Computed values

The (110) surface of Sc4Co4Ge7 in I4/mmm was studied in r2SCAN, where its surface energy σ equals 1.59 J m⁻². Ca₆TiO₈ in Fm3̄m was studied in r2SCAN, where its ρ_calc equals 3.31 g/cm^3, its decomposition energy (negative if stable) equals 15 meV/atom and its E_coh equals 5.94 eV atom⁻¹. MgMoN₂ in P6₃/mmc was studied in r2SCAN+rVV10, where its modulus of rigidity (G) equals 206 GPa and its elastic modulus equals 493 GPa. ScCoNiSi₃ in I4/mmm (spin-orbit: if heavy) was studied in r2SCAN, where its minimum over directions of the phonon-limited resistivity ρ at room temperature (r2SCAN, with SOC correction if any) equals 31.57 μΩ·cm, its ratio of worst-direction to best-direction resistivity in r2SCAN, after any SOC correction equals 2.03, its electrical resistivity due to phonon scattering at 77 K in the Ziman approximation, using r2SCAN with any correction for spin-orbit interaction equals 4.38 μΩ·cm, its phonon-limited TCR at room temperature (r2SCAN, including any SOC correction) equals 0.386 % per K, its r2SCAN Drude scattering time τ of electrons at room temperature, including any SOC correction equals 9.5 fs and its Drude plasma energy at the r2SCAN level, with any correction for the spin-orbit interaction equals 3.68 eV.